m-HfO2, complex formed by H in an interstitial position and an Y atom occupying a Hf lattice site (H(i)–Y(Hf)), lowest-energy structure taken separately for each charge by DD-r²SCAN (remark: not checked against measurements) => algebraically smallest eigenvalue of Pij, the elastic dipole tensor, in the 0 charge state (positive if the crystal expands) 5.6 eV, P2 (q = 0), elastic dipole tensor eigenvalue with P1 ≤ P2 ≤ P3 (positive for expansion) 9.8 eV, largest principal value of the elastic dipole tensor in charge state 0 (positive for lattice expansion) 15.5 eV
sapphire (Al2O3), complex formed by a Ge atom occupying an Al lattice site and a Ge atom occupying an Al lattice site (Ge(Al)–Ge(Al)), lowest-energy structure taken separately for each charge by HSE06 (remark: the pair may not be bound; its two charges lie on unlike sites or axes; not checked against measurements) => (0/-2) charge transition level above the VBM at -1.5% hydrostatic volume change 6.239 eV, (0/-2) charge transition level above the VBM at +1.5% hydrostatic volume change 5.951 eV, ε(0/-2) − E_VBM at -2% biaxial (001) strain 6.475 eV, ε(0/-2) − E_VBM at +2% biaxial (001) strain 5.522 eV, defect level E(0/-2) − Ev in the most stable orientation, uniaxially stressed along [100] to -1% strain 6.150 eV, defect level E(0/-2) − Ev in the most stable orientation, uniaxially stressed along [100] to +1% strain 5.977 eV
CH2CH2I on Cp-precovered Rh(111) (1.9 Cp/nm²), supercell area of 1.57 nm² by rev-vdW-DF2 (remark: an adsorbed state may be short-lived) => closest C(ads)–Rh(surf) contact 2.10 Å, closest I(ads)–Rh(surf) contact 2.60 Å, length of the longest C-H bond within the adsorbed species 1.11 Å, d(C–C) in the adsorbate 1.50 Å, d_C–I of the adsorbed species 2.24 Å
pristine molybdenum (110) substrate, Cl atom (bonded to 3 Mo of the surface; one of 4 alike) of reacted WCl6 (split into Cl2W (on Mo) and 4 × Cl (on Mo)), adsorbed at a surface density of 0.89 × 10¹⁴ per cm² by RPBE ΔSCF on r²SCAN+rVV10 geometries (remark: its lab check passed, but had no case like this; other products may be lower) => Cl 2p3/2 BE (vs. EF, one-point calibration to experiment) 199.38 eV
non-crystalline In–Ga–Zn oxide with [In]:[Ga]:[Zn] = 2:1:2, O atom (bonded to 3 In and 1 Zn; 3.94 Å from the defect) at interstitial H (charge +1; as a hydroxyl; nearest metals In at 2.5 Å, In at 2.5 Å, In at 2.7 Å, Zn at 3.0 Å and In at 3.3 Å) by r²SCAN (remark: not checked against measurements; a learned potential made the glass; without the cell's charged background, about 0.2 eV higher per unit of positive charge; with the core hole its sign may differ) => initial-state oxygen 1s core-electron binding energy minus its mean value in the film without defects 0.38 eV, defect-induced initial-state shift in the O 1s binding energy of the same atom 0.22 eV
B4 ZnO, complex formed by a Na atom occupying a Zn lattice site and a Cu atom occupying a Zn lattice site (Na(Zn)–Cu(Zn)), charge 0, spin 1, about Cs symmetry, nucleus: O with 1 Cu at 1.89 Å and 3 Zn at 2.02 to 2.04 Å, 1.89 Å from the atom with the most spin, mean of 2 alike by r²SCAN on HSE06 geometries => electric quadrupole interaction constant eQV_zz/h of O-17 -3.41 MHz, net unpaired spin inside the atomic Voronoi polyhedron 0.208 electrons
gaseous IF3, name: iodine trifluoride by binary-encounter-Bethe (BEB) theory on G0W0 levels//ωB97X-D3(BJ) (remark: this method missed its lab check) => peak total electron-impact ionisation cross-section 7.73 Å²
a-InGaO (In:Ga = 2:1), Ga atom (bonded to 4 O; to 5 O without the defect; 2.12 Å from the defect) at an O vacancy (charge +2; the missing O was bonded to 1 In and 2 Ga; nearest metals Ga at 2.1 Å, In at 2.2 Å, Ga at 2.6 Å, Ga at 2.8 Å and In at 3.6 Å) by LAK on r²SCAN geometries (remark: such values missed their lab check; a learned potential made the glass; includes a lasting rearrangement of the glass) => gallium-71 quadrupolar coupling C_Q 36.6 MHz